Crystal; Symmetry; Theory; Result
Ba4O3; P-43m; r²SCAN+rVV10; Ba–O nearest-neighbor distance 2.56 angstrom
PdNiTe; Pnma; DFT (r2SCAN); "Ni–Te nearest-neighbor distance 2.50 angstrom; Pd–Te nearest-neighbor distance 2.67 angstrom"
Bi2NdO4I; P4/mmm; DFT (r2SCAN); "Bi–O nearest-neighbor distance 2.25 angstrom; Nd–O nearest-neighbor distance 2.47 angstrom; Bi–I nearest-neighbor distance 3.67 angstrom"
CoHoCsSe3; Cmcm; r²SCAN+rVV10; "Co–Se nearest-neighbor distance 2.40 angstrom; Ho–Se nearest-neighbor distance 2.82 angstrom; Cs–Se nearest-neighbor distance 3.59 angstrom"
stannite ZnCu2GeTe4; -; r²SCAN+rVV10; "Cu–Te nearest-neighbor distance 2.54 angstrom; Ge–Te nearest-neighbor distance 2.63 angstrom; Zn–Te nearest-neighbor distance 2.65 angstrom"
LaNiP; P63/mmc; DFT (r2SCAN); "Ni–P nearest-neighbor distance 2.32 angstrom; La–Ni nearest-neighbor distance 3.09 angstrom; La–P nearest-neighbor distance 3.10 angstrom"
MoAl6Cd4O16; I-43m; DFT (r2SCAN); "Al–O nearest-neighbor distance 1.76 angstrom; Mo–O nearest-neighbor distance 1.76 angstrom; Cd–O nearest-neighbor distance 2.18 angstrom"
2H-MoSeS; P63mc; r²SCAN+rVV10; "Mo–S nearest-neighbor distance 2.41 angstrom; Mo–Se nearest-neighbor distance 2.52 angstrom"
YPtIn; P-62m; DFT (r2SCAN); "Pt–In nearest-neighbor distance 2.77 angstrom; Y–Pt nearest-neighbor distance 3.02 angstrom"
Bi7O5F11; C2; DFT (r2SCAN); "Bi–O nearest-neighbor distance 2.13 angstrom; Bi–F nearest-neighbor distance 2.22 angstrom"
OsNd3O7; Cmcm; DFT (r2SCAN); "Os–O nearest-neighbor distance 1.97 angstrom; Nd–O nearest-neighbor distance 2.29 angstrom"
perovskite FeMn2SbO6; -; r²SCAN+U; "Sb–O nearest-neighbor distance 1.98 angstrom; Fe–O nearest-neighbor distance 1.99 angstrom; Mn–O nearest-neighbor distance 2.13 angstrom"
Sn2Ca3O7; Cmcm; DFT (r2SCAN); "Sn–O nearest-neighbor distance 2.04 angstrom; Ca–O nearest-neighbor distance 2.22 angstrom"
Cu3BiS4; Pmn2_1; DFT (r2SCAN); "Cu–S nearest-neighbor distance 2.25 angstrom; Bi–S nearest-neighbor distance 2.64 angstrom"
InB5O10H2; C2; DFT (r2SCAN); "H–O nearest-neighbor distance 1.06 angstrom; B–O nearest-neighbor distance 1.44 angstrom; In–O nearest-neighbor distance 2.15 angstrom"
Ba3Zn6Si4TeO20; C2/m; DFT (r2SCAN); "Si–O nearest-neighbor distance 1.61 angstrom; Te–O nearest-neighbor distance 1.89 angstrom; Zn–O nearest-neighbor distance 1.93 angstrom; Ba–O nearest-neighbor distance 2.53 angstrom"
Hf3C2N; P-3m1; DFT (r2SCAN); "Hf–C nearest-neighbor distance 2.26 angstrom; Hf–N nearest-neighbor distance 2.33 angstrom"
AgInTeS; I212121; r²SCAN+rVV10; "In–S nearest-neighbor distance 2.51 angstrom; Ag–S nearest-neighbor distance 2.55 angstrom; In–Te nearest-neighbor distance 2.76 angstrom"
Ag2KAsO4; I-42m; DFT (r2SCAN); "As–O nearest-neighbor distance 1.70 angstrom; Ag–O nearest-neighbor distance 2.34 angstrom; K–O nearest-neighbor distance 2.87 angstrom"
BaBePO4F; Cc; DFT (r2SCAN); "P–O nearest-neighbor distance 1.52 angstrom; Be–F nearest-neighbor distance 1.56 angstrom; Ba–O nearest-neighbor distance 2.76 angstrom"
Nb2SrO6; P-31m; DFT (r2SCAN); "Nb–O nearest-neighbor distance 1.99 angstrom; Sr–O nearest-neighbor distance 2.55 angstrom"
BaO2; C2/c; DFT (r2SCAN); "shortest O–O distance 1.46 angstrom; Ba–O nearest-neighbor distance 2.57 angstrom"
Ba3B2O6; R-3c; DFT (r2SCAN); "B–O nearest-neighbor distance 1.39 angstrom; Ba–O nearest-neighbor distance 2.67 angstrom"
CuSbF7; Imma; DFT (r2SCAN); "Cu–F nearest-neighbor distance 1.84 angstrom; Sb–F nearest-neighbor distance 1.86 angstrom"
Mg4B6O12S; I-43m; DFT (r2SCAN); "B–O nearest-neighbor distance 1.48 angstrom; Mg–O nearest-neighbor distance 1.96 angstrom; Mg–S nearest-neighbor distance 2.40 angstrom"
Rh2(SO4)3; R-3; DFT (r2SCAN); "S–O nearest-neighbor distance 1.47 angstrom; Rh–O nearest-neighbor distance 2.00 angstrom"
InSbSe2; R-3m; r²SCAN+rVV10; "Sb–Se nearest-neighbor distance 2.92 angstrom; In–Se nearest-neighbor distance 3.06 angstrom"
PtLuP; P-6m2; DFT (r2SCAN); "Pt–P nearest-neighbor distance 2.35 angstrom; Lu–Pt nearest-neighbor distance 3.02 angstrom"
RbBS2; R-3c; r²SCAN+rVV10; "B–S nearest-neighbor distance 1.77 angstrom; Rb–S nearest-neighbor distance 3.31 angstrom"
Cd2P3I; C2/c; DFT (r2SCAN); "shortest P–P distance 2.19 angstrom; Cd–P nearest-neighbor distance 2.61 angstrom; Cd–I nearest-neighbor distance 3.03 angstrom"
PbBrCl; Pnma; r²SCAN+rVV10; "Pb–Cl nearest-neighbor distance 2.90 angstrom; Pb–Br nearest-neighbor distance 3.05 angstrom"
MnBiSe2I; C2/m; r²SCAN+rVV10; "Mn–Se nearest-neighbor distance 2.64 angstrom; Bi–Se nearest-neighbor distance 2.72 angstrom; Mn–I nearest-neighbor distance 2.85 angstrom"